With DFT-LDA, we obtain for a neutral vacant selenium site (site 1 of 3) in monoclinic Y₆BiSe₅ in C2/m (36 atoms per supercell) a DOS near EF (about ±0.4 eV) of 0.499 states/eV per atom. Calculations on orthorhombic Ti₃NbSi₂ in Fmm2 with vdW-DF-cx (remark: doubtful: it includes the strain energy of another functional's geometry) yield a formation enthalpy of -0.71 eV atom⁻¹. Calculations on rhombohedral RuCo₆ in R3̄ with SevenNet-l3i5 (machine-learned potential) yield a Voigt–Reuss–Hill shear modulus of 84.74 GPa, a modulus of elasticity (Hill average) of 223.8 GPa, an elastic stiffness coefficient c11 of 381.8 GPa, an elastic stiffness coefficient c12 of 150.3 GPa, an elastic stiffness coefficient c13 of 100.5 GPa and an elastic stiffness coefficient c33 of 402.8 GPa. Calculations on a neutral vacant silicon site in tetragonal Mg₂IrSi₂ in P4/mbm (vs. pure elements, 40 atoms/cell) with OFR2 (remark: doubtful: it includes the strain energy of another functional's geometry) yield an E_f of 2.59 eV. Calculations on tetragonal MgZr₂As₂ in P4/mbm with r2SCAN+SOC yield a DOS near EF (about ±0.4 eV) of 0.456 states/eV per atom. With LC-ωPBE, we obtain for substitutional fluorine on the chlorine site (2-fold site) in monoclinic K₂PuCl₆ in C2/m (1 in every 24 substituted) a net magnetic moment of the simulation cell (spin only) of 16 μB and a largest local spin magnetic moment μ_spin of 3.916 μB. With r²SCAN, we obtain for the (001) surface of orthorhombic HfZr₂ in Cmcm (10.1 Å thin film) a vacuum work function of 4.28 eV. With GFN1-xTB (tight binding), we obtain for Ga3Al2AsP3Sb in C2 a mixing enthalpy with respect to Imm2 Ga₃Al₂P₄Sb and Imm2 Ga₃Al₂As₄Sb of -4.894 meV per atom. With GGA-PBEsol, we obtain for the (101) surface of tetragonal MnFeAl in P4/nmm (10.7 Å thin film) a vacuum work function of 4.31 eV. With PBEsol+DMFT, we obtain for substitutional platinum on the nickel site in tetragonal Fe₂NiGa in P4/mmm (25% Pt-doped) a highest long-lived on-site d-electron moment in the paramagnetic (PM) phase of 1.950 μB and a maximum equal-time d-shell moment of 2.406 μB. Calculations on substitutional cobalt on the iron site (3-fold site) in rhombohedral Fe₂SnBiO₆ in R3 (1 in every 8 substituted) with r²SCAN (remark: not the ground state) yield a substitution energy of 0.58 eV. With GAM, we obtain for the (010) surface of orthorhombic Fe₃B in Pnma (16.3 Å thin film) (remark: doubtful: it includes the strain energy of another functional's geometry) a specific surface energy of 3.08 J m-2. Calculations on the (010) surface of FeAsTe in P21/c (12.1 Å film) with HSEsol yield an EA of 4.47 eV. Calculations on the (10-11) surface of hcp Ru in P63/mmc (8.2 Å film) with HSE yield a vacuum work function of 4.93 eV. In the lab, Ru (hexagonal close packed, P63/mmc) shows a work function of 4.71 eV. With HSEsol, we obtain for substitutional silver on the copper site in tetragonal SrCu₂B₂O₆ in I4/mcm (1 in every 8 substituted) (remark: not the ground state; doubtful) a calculated largest gap near EF of 2.288 eV. With r²SCAN, we obtain for trigonal Ti₆Al₂N in P3̄m1 a DOS near EF (about ±0.4 eV) of 0.902 states/eV per atom. Calculations on tetragonal Ta₅VNi₂ in P4̄m2 with GGA-PBEsol yield a DOS near EF (about ±0.4 eV) of 1.081 states/eV per atom, a highest zone-center phonon frequency of the computed cell of 316.8 cm-1 and a mixing enthalpy with respect to Pm3̄n Ta₃Ni and Pm3̄n V₃Ni of 22.84 meV per atom. Calculations on H substituting for N (site 1 of 7) in Zr3Ti3NbN7 in Cm (1 in 21) with GGA-PBEsol yield a DOS near EF (about ±0.4 eV) of 0.389 states/eV per atom. With HSE, we obtain for the (100) surface of tetragonal SrAuBi₂ in P4/nmm (9.5 Å thin film) a vacuum work function of 3.64 eV. Calculations on the (100) surface of monoclinic V₉Ir in C2/m (12.0 Å thin film) with r²SCAN yield a DOS near EF (about ±0.2 eV) of 1.248 states/eV per atom. With HSE, we obtain for substitutional zinc on the silicon site in low cristobalite (SiO₂) (1 in every 8 substituted) a calculated largest gap near EF of 4.253 eV, a calculated energy gap between occupied and unoccupied states of 0.706 eV, a net magnetic moment of the simulation cell (spin only) of 2 μB and a largest local spin magnetic moment μ_spin of 0.444 μB. Measurements on undoped SiO2 (phase not stated) find a band gap of 9.0 eV (300 K). With MACE-MPA-0 (machine-learned potential), we obtain for the (001) surface of monoclinic Ba₈Au₂P in C2/m (14.8 Å thin film) a specific surface energy of 0.22 J m-2. With HSE, we obtain for the (101) surface of tetragonal Rh₄Pt₅Zn in P4/mmm (10.8 Å thin film) a vacuum work function of 4.80 eV. With r2SCAN+rVV10, we obtain for substitutional nickel on the ruthenium site (next to 7 Al, 6 Ru and 1 Ta) in monoclinic TaRu₆Al₅ in C2/m (1 in every 18 substituted) (remark: doubtful: it includes the strain energy of another functional's geometry) a substitution energy of -0.11 eV.